{"compound": "monoclinic AlBNP", "space_group": "C2/m, #12", "system": "on the lattice of GaBNP", "method": "optB88-vdW", "calculated band gap [eV]": 1.4}
{"compound": "rhombohedral Al3AuZr2", "space_group": "R-3m, #166", "method": "HSE06 hybrid DFT", "V/N [A^3/atom]": 18}